Calculated properties

Within ωB97X-D3(BJ), H + RhH(PF₃)₄ → H₂ + Rh(PF₃)₄ (abstraction, gas phase) is found to have an activation entropy at 298 K and 1 bar (from separated reactants, doublet path) of -84.9 J/(mol K) and a zero-point contribution to the activation enthalpy (from separated reactants, doublet path) of -0.3 kJ/mol. Within ωB97X-D3(BJ), the reaction MoO₂I₂ + (CH₃)₃CNH₂ → MoO₂((CH₃)₃CNH)I + HI in the gas phase is found to have an activation entropy at 298 K and 1 bar (from separated reactants, singlet path) of -177.8 J/(mol K) and a zero-point contribution to the activation enthalpy (from separated reactants, singlet path) of -11.8 kJ/mol.